r2SCAN shifted to the HSE06 gap run on KH₂PO₃S (Cm) finished: direct absorption edge (α = 1 μm⁻¹) = 6.12 eV, calculated excess of the optical onset over the energy gap = 0.12 eV, direct absorption edge (α = 10 μm⁻¹) = 7.00 eV, direct contribution to the absorption coefficient at 589 nm = 0.00 per μm, ideal solar cell efficiency η (thickness L = 0.5 μm, direct absorption) = 0.0 %
r2SCAN meta-GGA run on KLiReF₆ (P3̄1c) finished: size of the Li NMR quadrupolar coupling C_Q = 0.0085 MHz, highest zero-field quadrupole resonance frequency of the Li nuclei = 0.0043 MHz, principal EFG component V_zz at the Re site = 5.53 ×10²¹ V/m², EFG asymmetry parameter η at the Re site = 0.00, size of the Re NMR quadrupolar coupling C_Q = 260 MHz, highest zero-field quadrupole resonance frequency of the Re nuclei = 77.9 MHz
r2SCAN meta-GGA run on Pd₂Pt₃Ge₂ (C2/m) finished: shortest Pt–Ge distance = 2.51 Å, shortest Pd–Ge distance = 2.54 Å
r2SCAN meta-GGA run on HfZrTi2As2 (I4mm) finished: bulk modulus K = 148 GPa
r2SCAN+rVV10 run on Rb₂Pt₃CmS₆ (Fmmm) finished: ΔH_f = -1.1 eV per atom
r2SCAN meta-GGA run on Mg₂Ni₅Si₄ (Fmmm) finished: imaginary part of the interband dielectric function at 0.5 eV = 66, imaginary part of the interband dielectric function at 0.75 eV = 55, imaginary part of the interband dielectric function at 1 eV = 34, imaginary part of the interband dielectric function at 1.25 eV = 20, imaginary part of the interband dielectric function at 1.5 eV = 19, imaginary part of the interband dielectric function at 2 eV = 15
r2SCAN+rVV10 shifted to the HSE06 gap run on RbBaHgBi (F4̄3m) finished: direct contribution to the absorption coefficient at 589 nm = 85 per μm, ideal solar cell efficiency η (thickness L = 0.5 μm, direct absorption) = 21.3 %
r2SCAN+U run on Sc₂Cr₂O₇ (C2/m) finished: K/μ = 2.81, longitudinal sound velocity v_L = 7.91 km s⁻¹, transverse sound velocity = 3.89 km s⁻¹, mean sound velocity v_m = 4.37 km s⁻¹, Debye characteristic temperature = 560 K, minimum lattice thermal conductivity = 1.6 W/m·K
r2SCAN+rVV10 run on Cs₅TlCl₆ (C2/m) finished: m_e* (14° from [100]) = 1.6 m_0, m_e* along b = 1.9 m_0, electron effective mass in a direction tilted 14 degrees from the perpendicular to the ab plane = 3.4 m_0
r2SCAN meta-GGA run on Hf₄Ta₂Al₃C₃ (C2/c) finished: average volume per atom = 16 Å3/atom
r2SCAN+rVV10 run on C₁₀H₁₂ClNO (P1̄) finished: hole mass along the a-axis = 1.3 m_0, hole eff. mass (8° from [011̄]) = 12 m_0, hole eff. mass (13° from [011]) = 45 m_0
r2SCAN meta-GGA run on Mg4Ir7Sb6 (Im-3m) finished: lightness (L*) = 75, CIELAB red-green coordinate a* = 2, b* coordinate in CIELAB colour space = 1, C* = 2